Calculated properties

formula, symmetry, system, method, remark, result
Se at the Cu(111)/TiN(111) coincidence interface with N-terminated TiN, -, "solute at the most open of the Cu sites, 0.66 nm² of interface per solute, matching 4:3 surface unit cells, rotated 30°, TiN at -2.4% and -2.4% strain", DFT (r2SCAN), "not checked against measurements; an idealized interface, with no sites tried inside the TiN", segregation energy from a substitutional site in bulk Cu (negative if bound) 0.28 eV
4H-SiC, -, "calcium substituting for silicon, 4H polytype, charge 0, spin 1, on the quasi-cubic site of Si, about Cs symmetry, nucleus: Ca with 5 C at 2.23 to 2.89 Å, part of the defect, 2.24 Å from the atom with the most spin", DD-PBE0 on HSE06 geometries, "rough, as it's sensitive to the k-mesh; the isotropic part lacks core polarization", isotropic ⁴³Ca hyperfine coupling a -3.52 MHz; axial ⁴³Ca hyperfine coupling b (A∥ = a + 2b) 4.20 MHz
Al(111) (clean), -, "band of the rock of CH3 bonded to Si (mixed with the antisymmetric Si-C stretch of CH3 bonded to Si; the 2nd highest in wavenumber of 3 such; 2 modes per cell) at the reacting site after the step SiMe3(NMe2) → SiMe3* + NMe2*, slab model with a cell area of 1.1 nm²", r2SCAN+rVV10, such values missed their lab check in r2SCAN+rVV10; the product may have lower forms, harmonic wavenumber (intensity-weighted mean) 721 cm-1
amorphous In-Ga-Zn oxide (In:Ga:Zn = 3:2:1), -, "O atom (bonded to 2 In and 1 Ga; 3.98 Å from the defect) at an O vacancy (charge +2; the missing O was bonded to 1 In, 2 Ga and 1 Zn; nearest metals Zn at 2.4 Å, Ga at 2.5 Å, In at 2.8 Å, Ga at 2.9 Å and Ga at 3.5 Å)", HSE06 on r2SCAN geometries, such values missed their lab check; a learned potential made the glass, quadrupole coupling C_Q of ¹⁷O 2.19 MHz
germanium dangling bond back-bonded to three germanium atoms near the interface of GeO2 with Ge(001), -, "1.5 Å into the Ge from interface 2, total charge 0, reaction: Ge• + NH3 → Ge-NH2 + H", LC-ωPBE, "one path at one site in one model; the bonds that change differ from those named; the released atom ends up bonded, not free; not checked against measurements", energy of the initial state relative to the neutral dangling bond alone and NH3 in the gas 0.25 eV; energy of the transition state relative to the neutral dangling bond alone and NH3 in the gas 1.13 eV
monoclinic HfO2, P21/c, "aluminum substituting for hafnium adjacent to an interstitial copper atom, lowest-energy structure taken separately for each charge", DFT (r2SCAN), not checked against measurements, "lowest principal value of the elastic dipole (positive if it expands the crystal) (charge +2, Fermi level at the valence band top) -5.4 eV; middle principal value of the elastic dipole (positive if it expands the crystal) (charge +2, Fermi level at the valence band top) 2.3 eV; highest principal value of the elastic dipole (positive if it expands the crystal) (charge +2, Fermi level at the valence band top) 6.0 eV"
reactant complex of the gas-phase ligand exchange SiH(N(CH3)2)3 + Al(CH3)3 → SiH(CH3)(N(CH3)2)2 + Al(N(CH3)2)(CH3)2, -, spin multiplicity 1, r2SCAN-D4//ωB97X-D3(BJ), not checked against measurements, enthalpy at 298 K relative to the separated reactants -79.5 kJ/mol
O vacancy near the interface in HfO2/SiO2/Si(110), -, "4.8 Å into the amorphous HfO2 from interface 2, the first interface of SiO2 with HfO2, total charge +1, reaction: H in the O vacancy → the vacancy + H on a nearby anion", HISS + transition-state theory with a kT/h prefactor, one path at one site in one model; not checked against measurements, log10 of the zero-point-corrected forward rate per second (at 125 °C) -24.8; log10 of the zero-point-corrected forward rate per second (at 400 °C) -9.2
Al(CH3)2(iPr-amd) adsorbed on Al-terminated NiAl(100), -, "iPr-amd: N,N'-diisopropylacetamidinate", rev-vdW-DF2, "this method missed its lab check; some starts fell apart, so it may be short-lived", "adsorption energy (negative if bound) -2.25 eV; formation energy (against Al(s), CH4(g), NH3(g) and H2(g)) 4.42 eV"
amorphous Ga2O3, -, "O atom (bonded to 3 Ga at 1.87 to 1.97 Å), quenched structure 5, no defects", LAK on r2SCAN geometries, such values missed their lab check; a learned potential made the glass, quadrupole coupling C_Q of ¹⁷O 4.86 MHz
regular Si-O bond adjacent to the SiO2/Si(001) interface, -, "0.7 Å into the amorphous SiO2 from interface 1, total charge 0, reaction: among the atoms of Si-O + HCl, a step that breaks Cl-H and forms Si-Cl and O-H", hybrid DFT (HSE06), one path at one site in one model; a more direct path may be much lower; not checked against measurements, forward barrier 1.67 eV; reverse barrier 0.19 eV
N vacancy near the interface of Si3N4 on polar GaN surfaces, -, "2.2 Å inside the a-Si3N4 layer, measured from interface 2 with the N-face (000-1) of GaN, site bonded to 3 Si atoms", TASK, one site in one model; a nearby site is lower; a lower state of another sort isn't counted; its rebonding leaves an atom further out short of a bond; not converged with the cell's size; the same calculation in HSE06 missed its lab check, effective correlation energy U (charge +2) -0.66 eV
CH3O* on Ir(211) with C5H5 preadsorbed at 1.6 nm⁻², -, periodic surface cell of 1.82 square nanometres, r2SCAN+rVV10//rev-vdW-DF2, the same calculation in rev-vdW-DF2 missed its lab check on clean surfaces; the clean surface's cell may differ in width, change in adsorption energy from the clean surface (positive if weaker) 0.14 eV
a-Ga-Zn-O (cation ratio Ga:Zn = 1:2), -, "O atom (bonded to 2 Ga and 1 Zn; 3.77 Å from the defect) at an O vacancy (charge +2; the missing O was bonded to 1 Ga and 3 Zn; nearest metals Zn at 2.3 Å, Zn at 2.4 Å, Zn at 2.7 Å, Ga at 3.0 Å and Ga at 3.5 Å)", DFT (r2SCAN), "not checked against measurements; a learned potential made the glass; without the cell's charged background, about 0.2 eV higher per unit of positive charge; with the core hole its sign may differ", initial-state O 1s binding-energy shift (relative to its element's mean in the defect-free film) 0.25 eV; initial-state O 1s binding-energy shift (relative to the same atom without the defect) 0.14 eV
"Ge-doped In2O3 (Ia-3, 4.8×10²⁰ cm⁻³, 1.56% of In sites substituted)", -, "periodic neutral impurity centers of point group -3, first coordination shell of 6 O, pristine r2SCAN lattice vectors, non-SOC calculation", LAK on r2SCAN geometries, "the same calculation in HSE06 missed its lab check; another form is close in energy, and other methods may prefer it", theoretical change in the band gap on doping (between the host-like band edges) -0.052 eV
"HfO2:(La,V) in the polar Pca2₁ phase, on 3.12% and 3.12% of cation sites respectively", -, "zero stress, one Hf30LaVO64 special quasirandom structure (SQS)", DFT (PBEsol), -, mean static permittivity (at fixed strain) 26.3; static permittivity along the long axis a (at fixed strain) 23.7; static permittivity along b (at fixed strain) 28.5; static permittivity along the polar axis c (at fixed strain) 26.8
"slab model of the tetragonal ZrO2 (101) surface (P42/nmc, free-standing, 6 cation layers)", -, "Miller indices based on a 3.6 × 3.6 × 5.2 Å unit cell, unpassivated, 1 Mg_Zr + 1 V_O per 45 Å² cell, Mg in the first subsurface cation layer", LDA on r2SCAN+rVV10 geometries, not checked against measurements, solution energy (taking up rock-salt MgO and giving off monoclinic ZrO2) 0.381 eV per Mg; change on doping in the vacuum-level step (face near the dopants minus far face) -0.89 eV
a-GeSe2, -, "one Ne atom, lowest-energy site in one cell, centered 3.58 Å from the nearest atom of the pristine glass, shortest contact Ne–Se 3.58 Å", PBE0-D3(BJ) on r2SCAN+rVV10 geometries, not checked against measurements; a learned potential made the glass, "solution energy (from the free gas, negative if bound) -0.08 eV"
amorphous In-Ga-Zn-O (In:Ga:Zn = 1:4:1), -, "O atom (bonded to 3 Ga; 2.56 Å from the defect) at an O vacancy holding two H (charge 0; as two H on metals; the missing O was bonded to 2 Ga and 1 Zn; nearest metals Ga at 1.8 Å, Ga at 2.4 Å, Zn at 2.6 Å, Ga at 3.0 Å and Ga at 3.6 Å)", LAK on r2SCAN geometries, such values missed their lab check; a learned potential made the glass; includes a lasting rearrangement of the glass, quadrupole coupling C_Q of ¹⁷O 4.26 MHz
interstitial H near the interface of pseudomorphic Ge on Si(001), -, "depth 5.8 Å in Ge (interface 1), bonded to 2 Ge in charge state +1 and to 1 Ge in charge state -1", hybrid DFT (HSE06), one site in one model, "net spin moment (charge state +1) 0.00 μB; length of the H atom's shortest bond, to Ge (charge state +1) 1.635 Å; intrinsic atomic orbital (IAO) charge of the H atom (charge state +1) -0.10 e"
anatase TiO2 (101) surface without adsorbates, -, "etch step *OH + *OH → *O + H2O(g) (H2O forming from OH and a neighbouring OH; once the site has reacted with 2 HBr), lateral cell size: 1.16 nm²", HSE06-D3(BJ)//r2SCAN+rVV10, not checked against measurements; includes a rearrangement after desorption, desorption energy of the gaseous product 0.71 eV
amorphous Ga-Zn oxide (Ga:Zn = 5:1), -, "O atom (neighbours Ga at 1.87 Å (which has 4 O), Ga at 1.91 Å (4 O), Ga at 1.93 Å (4 O); 1.81 Å from the defect) at an O vacancy (charge +2; the missing O was bonded to 2 Ga and 2 Zn; nearest metals Ga at 2.2 Å, Ga at 2.4 Å, Zn at 2.5 Å, Zn at 2.7 Å and Ga at 3.0 Å)", LAK with a full core hole on r2SCAN geometries, such values missed their lab check; a learned potential made the glass; includes a lasting rearrangement of the glass, shift of the onset of the O K-edge absorption (relative to the same atom without the defect) 0.32 eV; shift of the centroid of the O K-edge absorption (relative to the same atom without the defect) -0.64 eV
lone lead (Pb) atom on free-standing monolayer h-BN with a six-atom vacancy cluster forming one ring, -, in its adsorbed configuration, r2SCAN+rVV10, -, Bader charge of Pb 0.82 e; Hirshfeld moment of Pb 0.00 μB; net spin moment 0.0 μB; shortest Pb-N distance 2.19 Å
amorphous In-Ga-Zn-O (In:Ga:Zn = 5:1:6), -, "O atom (bonded to 2 In and 2 Zn; 3.12 Å from the defect) at an O vacancy with one H 2.0 Å away (charge -1; as H on metal; the missing O was bonded to 1 In, 1 Ga and 1 Zn; the metals nearest to the vacant site are Zn at 1.6 Å, Ga at 1.7 Å, In at 2.3 Å, Zn at 3.4 Å and In at 3.4 Å)", HSE06 on r2SCAN geometries, "such values missed their lab check; a learned potential made the glass; it may ionize in a larger cell; metals trap two of the electrons, and in HSE06 such forms are almost never as stable as charge +1", quadrupole coupling C_Q of ¹⁷O 3.31 MHz